Crystal, Symmetry, Case, Functional, Remark, Surface energy [J/m2]
Ba2GeNAs (010) surface, P2_1/m, 10.4 Å thick film, HSE06, -, 0.41
Au7In6Sb2, P-3m1, "(10-10) surface, 7.9 Å film", HSE06, doubtful: it includes the strain energy of another functional's geometry, 0.44
W2GeSi3, Immm, "(010) surface, 11.9 Å film", HSE06, doubtful: it includes the strain energy of another functional's geometry, 2.52
Al2MoO6 (100) surface, P4_2/mnm, 6.7 Å thick film, PBEsol, -, 1.23
MgRhIn2 (001) surface, Cmcm, 16.8 Å thick film, HSEsol, doubtful: it includes the strain energy of another functional's geometry, 1.19
Pb6S5Te (100) surface, C2/m, 10.4 Å thick film, AM05, doubtful: it includes the strain energy of another functional's geometry, 0.44
Ba2PtSi, R3m, "(11-20) surface, 8.6 Å film", BEEF-vdW, doubtful: it includes the strain energy of another functional's geometry, 0.52
AuAg4In (100) surface, Cmmm, 4.1 Å thick film, BEEF-vdW, doubtful: it includes the strain energy of another functional's geometry, 0.75
alpha-BaCu2Se2 (010) surface, -, 8.3 Å thick film, PET-OMat-S (machine-learned potential), -, 0.46
Al2GeO5 (001) surface, Cmcm, 14.2 Å thick film, PBEsol, -, 1.55
FeCo5Ni2 (100) surface, I4/mmm, 3.5 Å thick film, WC, doubtful: it includes the strain energy of another functional's geometry, 3.15
Mg4Pt2GaSi (11-20) surface, P-6m2, 10.8 Å thick film, HSE06, doubtful: it includes the strain energy of another functional's geometry, 1.21